Calculated properties

Formula	Space group	Case	Method	Remark	Result
FeLaSi	P4/nmm	-	vdW-DF-C09	-	electronic density of states near the Fermi level (within about 0.2 eV) 0.908 states/eV per atom
PtHfSe2Te2	Pm	sheet, number of layers: 2	PBE+D3(BJ)	-	electronic density of states near the Fermi level (within about 0.2 eV) 0.231 states/eV per atom
NiCoGeSi	Pmc21	(010) slab, film 17.5 angstroms in thickness	PBEsol	-	electronic density of states near the Fermi level (within about 0.2 eV) 0.359 states/eV per atom
TiSi	-	(110) film, approximately 7 Å thick, with Ge on the outermost Si sites	PBE	-	electronic density of states near the Fermi level (within about 0.2 eV) 0.865 states/eV per atom
hcp Lu	-	(11-20) slab, film 10.4 angstroms in thickness	WC	-	electronic density of states near the Fermi level (within about 0.2 eV) 1.836 states/eV per atom
Ba2N	R-3m	(11-20) slab, film 5.9 angstroms in thickness	LDA	-	electronic density of states near the Fermi level (within about 0.2 eV) 0.521 states/eV per atom
orthorhombic W2C	-	(001) slab, film 5.2 angstroms in thickness	PBEsol	doubtful	electronic density of states near the Fermi level (within about 0.2 eV) 0.361 states/eV per atom
PdFe	R-3m	(11-20) slab, film 6.7 angstroms in thickness	PBEsol	-	electronic density of states near the Fermi level (within about 0.2 eV) 0.982 states/eV per atom; near-EF spin polarization -53.86 %; largest atomic spin magnetic moment 3.063 μB
TaGe2	P6222	-	rSCAN	-	electronic density of states near the Fermi level (within about 0.2 eV) 0.353 states/eV per atom
TiSi2-type TiGe2	-	(010) slab, film 10.7 angstroms in thickness	vdW-DF2	-	electronic density of states near the Fermi level (within about 0.2 eV) 0.539 states/eV per atom
FeMnV2	P4/mmm	(110) slab, film 8.0 angstroms in thickness	LDA	-	electronic density of states near the Fermi level (within about 0.2 eV) 0.951 states/eV per atom; largest atomic spin magnetic moment 0.001 μB
CsCl-type AlIr	-	(110) slab, film 8.5 angstroms in thickness	PBEsol	-	electronic density of states near the Fermi level (within about 0.2 eV) 0.420 states/eV per atom